First-principles data

compound  space group  method  result
Ge2BiSbTe5  R3m  rVV10  shear modulus (Hill average) 14.50 GPa; Young's modulus (Hill average) 37.71 GPa; elastic constant C11 63.11 GPa; elastic constant C12 22.38 GPa; elastic constant C13 19.10 GPa; elastic constant C33 41.89 GPa
ZnSrO2  P3121  rigid-ion Morse (force field)  shear modulus (Hill average) 25.77 GPa; Young's modulus (Hill average) 70.33 GPa; elastic constant C11 131.8 GPa; elastic constant C12 82.45 GPa; elastic constant C13 64.49 GPa; elastic constant C33 104.6 GPa
RbAgTe  P-6m2  PET-MAD-S 1.6 (machine-learned potential)  shear modulus (Hill average) 14.37 GPa; Young's modulus (Hill average) 36.62 GPa; elastic constant C11 66.94 GPa; elastic constant C12 31.00 GPa; elastic constant C13 10.42 GPa; elastic constant C33 31.71 GPa
CdAgPdBa  R3m  MACE-MPA-0 (machine-learned potential)  shear modulus (Hill average) 16.50 GPa; Young's modulus (Hill average) 42.92 GPa; elastic constant C11 76.08 GPa; elastic constant C12 37.16 GPa; elastic constant C13 16.97 GPa; elastic constant C33 46.37 GPa
GaAl2P2Sb  P3m1  DFT (PBEsol)  shear modulus (Hill average) 39.05 GPa; Young's modulus (Hill average) 99.22 GPa; elastic constant C11 131.1 GPa; elastic constant C12 46.12 GPa; elastic constant C13 37.64 GPa; elastic constant C33 143.3 GPa
CaICl  C2/m  HSE06+D3(BJ)  shear modulus (Hill average) 7.36 GPa; Young's modulus (Hill average) 19.47 GPa; highest zone-centre vibration of the computed cell 268.9 cm⁻¹; energy of mixing from CaI2 and CaCl2 in the R-3m structure 10.32 meV/atom; Poisson's ratio (Hill average) 0.322
InPS  P21/m  PET-OMat-S (machine-learned potential)  shear modulus (Hill average) 28.79 GPa; Young's modulus (Hill average) 73.73 GPa; Poisson's ratio (Hill average) 0.280; longitudinal speed of sound in a polycrystal 4.497 km/s; transverse speed of sound in a polycrystal 2.485 km/s; elastic Debye temperature 298.2 K
AuCs5O2Se  P4/mmm  DFT-LDA  shear modulus (Hill average) 9.03 GPa; Young's modulus (Hill average) 24.30 GPa; elastic constant C11 45.17 GPa; elastic constant C12 10.45 GPa; elastic constant C13 17.05 GPa
Ga2Rh2Ge  P-3m1  MACE-MPA-0 (machine-learned potential)  shear modulus (Hill average) 47.62 GPa; Young's modulus (Hill average) 128.5 GPa; elastic constant C11 198.3 GPa; elastic constant C12 109.1 GPa; elastic constant C13 110.9 GPa; elastic constant C33 220.0 GPa
Ta2W4Mo  R-3m  EAM (force field)  shear modulus (Hill average) 120.9 GPa; Young's modulus (Hill average) 313.9 GPa; elastic constant C11 429.3 GPa; elastic constant C12 181.3 GPa; elastic constant C13 172.6 GPa; elastic constant C33 426.0 GPa
Ga2Al5P4Bi3  R3m  PET-OMat-S (machine-learned potential)  shear modulus (Hill average) 26.36 GPa; Young's modulus (Hill average) 67.90 GPa; elastic constant C11 86.18 GPa; elastic constant C12 31.63 GPa; elastic constant C13 35.69 GPa; elastic constant C33 104.8 GPa
InZn2AgO4  I-42m  DFT (PBEsol)  shear modulus (Hill average) 7.06 GPa; Young's modulus (Hill average) 20.77 GPa; elastic constant C11 128.8 GPa; elastic constant C12 113.0 GPa; elastic constant C13 117.9 GPa; elastic constant C33 157.4 GPa
BeHg3Se2Te2  Pmm2  DFT (PBEsol)  shear modulus (Hill average) 17.46 GPa; Young's modulus (Hill average) 46.84 GPa; Poisson's ratio (Hill average) 0.342; longitudinal speed of sound in a polycrystal 3.095 km/s; transverse speed of sound in a polycrystal 1.518 km/s; elastic Debye temperature 167.0 K
NaMg4Sb3  R-3m  PET-MAD-S 1.6+D3(BJ) (machine-learned potential)  shear modulus (Hill average) 23.28 GPa; Young's modulus (Hill average) 56.33 GPa; elastic constant C11 73.46 GPa; elastic constant C12 26.84 GPa; elastic constant C13 11.34 GPa; elastic constant C33 53.16 GPa
CaRb2I3Cl  Immm  DFT (PBEsol)  shear modulus (Hill average) 5.69 GPa; Young's modulus (Hill average) 15.14 GPa; Poisson's ratio (Hill average) 0.331; longitudinal speed of sound in a polycrystal 2.527 km/s; transverse speed of sound in a polycrystal 1.270 km/s
SnSi9  R3m  DFT (PBEsol)  shear modulus (Hill average) 47.92 GPa; Young's modulus (Hill average) 120.8 GPa; elastic constant C11 149.2 GPa; elastic constant C12 55.83 GPa; elastic constant C13 43.72 GPa; elastic constant C33 173.0 GPa